{"compound": "reaction Ru(C6H6)(chd)* → Ru(cyclo[CCHCHCHCHCH])(chd)* + H* on Ru(0001) precovered with 3.8 NH per nm²", "system": "1.59 nm² cell, chd: 1,3-cyclohexadiene", "method": "RPBE//rev-vdW-DF2", "transition-state destabilization relative to the clean surface, both energies referenced to the gas (positive = less stable) [eV]": 0.65}
{"compound": "the reaction N2H4* → 2 NH2* on Rh(111) precovered with 1.9 acac per nm²", "system": "1.57 nm² cell, acac: acetylacetonate", "method": "rev-vdW-DF2", "remark": "this method missed its lab check on clean surfaces' barriers; the clean surface's cell may differ in width", "transition-state destabilization relative to the clean surface, both energies referenced to the gas (positive = less stable) [eV]": -0.16}
{"compound": "the reaction Mo(C6H6)2* → Mo(C6H6)* + C6H6* on Mo(110) precovered with 1.7 C6H6 per nm²", "system": "1.75 nm² cell", "method": "r²SCAN+rVV10//rev-vdW-DF2", "remark": "the same calculation in rev-vdW-DF2 missed its lab check on clean surfaces' barriers; the clean surface's value is doubtful; DFT didn't follow the whole path; it binds differently on the clean surface", "transition-state destabilization relative to the clean surface, both energies referenced to the gas (positive = less stable) [eV]": -0.21}